| crystal | system | method | remark | avg. ICOHP (Nb–Nb back bonds, intact), before modification, surface Nb binding 1 added N [eV] | avg. ICOHP (Nb–Nb back bonds, intact), after modification, surface Nb bound to 1 added N [eV] |
|---|---|---|---|---|---|
| N adsorbed on clean Nb(110), coverage 1.1 nm⁻² | in-plane supercell area: 0.92 nm2 | r2SCAN+rVV10 | from a provisional projection | -2.07 | -1.77 |